Calculated properties

| compound | space group | case | functional | E_vac − E_VBM [eV] |
|---|---|---|---|---|
| Zr2TiO6 | P21/c | (11-3) surface | r2SCAN | 7.08 |
| (11-20)-oriented HgGaSbTe surface | R3m | - | r2SCAN | 4.91 |
| (10-11)-oriented LiBaP surface | P63/mmc | - | r2SCAN | 2.58 |
| (10-1)-oriented Ca2YNbO6 surface | P21/c | - | r2SCAN | 5.82 |